Simulation summary

formula & symmetry & system & method & ΔE$_{sub}$ [eV] \\
\hline
Zr$_3$S$_2$Se$_4$ & - & bismuth replacing selenium (Bi$_{\mathrm{Se}}$) (site 1 of 2) in a sheet, 1 in 12 & vdW-DF-cx & 2.7 \\
Nb$_2$V$_3$Al & No. 166 & hafnium replacing vanadium (Hf$_{\mathrm{V}}$), 1 in 12 & PET-OMAD-S (machine-learned potential) & 0.9 \\
stannite Cu$_2$HgGeS$_4$ & No. 121 & tellurium replacing germanium (Te$_{\mathrm{Ge}}$), 1 in 4 & r2SCAN+D3(BJ)-ATM & 2.6 \\
Ti$_2$NbMo$_3$N$_6$ & No. 146 & carbon replacing nitrogen (C$_{\mathrm{N}}$) (site 1 of 2), 1 in 24 & r²SCAN & 1.4 \\